{"formula": "BaAuGe(11-20) surface", "sg": "P-6m2", "case": "film thickness 4.4 Å", "xc": "DFT (r2SCAN)", "surface energy [J/m2]": 0.72}
{"formula": "LiFeSiO4", "sg": "Pc", "case": "neutral O monovacancy (V(O)) (site 2 of 4), 28-site supercell", "xc": "r2SCAN+rVV10", "net spin moment of the cell [μB]": 20, "largest spin moment on one atom [μB]": 3.891}
{"formula": "beta-Ge3N4", "case": "substitutional Pt on the Ge site (Pt(Ge)), 1 in every 12 substituted", "xc": "DFT-LDA", "remark": "doubtful: it includes the strain energy of another functional's geometry", "substitution energy [eV]": 4.78}
{"formula": "Ba2PtGa(11-20) surface", "sg": "R3m", "case": "film thickness 4.5 Å", "xc": "HISS", "remark": "doubtful: it includes the strain energy of another functional's geometry", "surface energy [J/m2]": 0.43}
{"formula": "ordered Ta0.5Nb2.5GaN", "sg": "Amm2", "xc": "hybrid DFT (HSE06)", "density of states within about 0.4 eV of the Fermi level [states/eV per atom]": 0.361, "energy of mixing from Ta3GaN and Nb3GaN in the Cmcm structure [meV/atom]": -2.915}
{"formula": "Mg2La3In(110) surface", "sg": "P4/mmm", "case": "film thickness 13.8 Å", "xc": "DFT (PBEsol)", "work function [eV]": 3.35}
{"formula": "UFeSi", "sg": "Pnma", "case": "substitutional Co on the Fe site (Co(Fe)), 1 in every 8 substituted", "xc": "DFT (PBEsol)", "lattice constant a [Å]": 7.193, "lattice constant b [Å]": 3.877, "lattice constant c [Å]": 6.362, "mean distance from the doped site to its 4 nearest neighbours [Å]": 2.328, "change in volume per atom [%]": 0.142}
{"formula": "ordered In0.4Ga0.6P", "sg": "C2", "case": "substitutional Cd on the Ga site (Cd(Ga)) (site 2 of 2), 16.7% Cd-doped", "xc": "hybrid DFT (HSE06)", "calculated widest gap near the Fermi level [eV]": 1.755, "calculated gap between filled and empty levels [eV]": 0.000, "measured": "In0.4Ga0.6P (alloy, F-43m): optical gap = 1.85 eV (continuous film 3-3.5 nm thick on GaP(111), made by In ion implantation and annealing, optical absorption edge extrapolation)"}
{"formula": "InSe2", "case": "neutral Se monovacancy (V(Se)) (next to 3 In) in a sheet, In-rich case, periodic cell with 24 atoms", "xc": "SevenNet-l3i5 (machine-learned potential)", "formation energy [eV]": 0.32}
{"formula": "MgGa5O8", "sg": "F-43m", "xc": "SevenNet-0 (machine-learned potential)", "bulk modulus [GPa]": 155}
{"formula": "Zr3FeN", "sg": "Cmcm", "case": "(110) surface, 12.5 Å film", "xc": "DFT (PBEsol)", "density of states within about 0.2 eV of the Fermi level [states/eV per atom]": 0.755}
{"formula": "ScSb5Se6Te3", "case": "substitutional As on the Te site (As(Te)) (site 3 of 3) in a sheet, 1 in every 9 substituted", "xc": "hybrid DFT (HSE06)", "calculated widest gap near the Fermi level [eV]": 1.254, "calculated gap between filled and empty levels [eV]": 0.000}
{"formula": "Zr3GeO8", "sg": "I-42m", "case": "substitutional Re on the Zr site (Re(Zr)) (4-fold site), 1 in every 12 substituted", "xc": "DFT (PBEsol)", "substitution energy [eV]": 8.44}
{"formula": "SrHfPt(100) surface", "sg": "P4/nmm", "case": "film thickness 11.7 Å", "xc": "MS0", "density of states within about 0.2 eV of the Fermi level [states/eV per atom]": 1.160}
{"formula": "CaPdO3", "sg": "P6_322", "case": "neutral Ca self-interstitial (Ca(i)), 30-site supercell", "xc": "DFT (r2SCAN)", "net spin moment of the cell [μB]": 2, "largest spin moment on one atom [μB]": 0.392}
{"formula": "SrPtAl2Si", "sg": "I4mm", "xc": "OFR2", "density of states within about 0.2 eV of the Fermi level [states/eV per atom]": 0.359}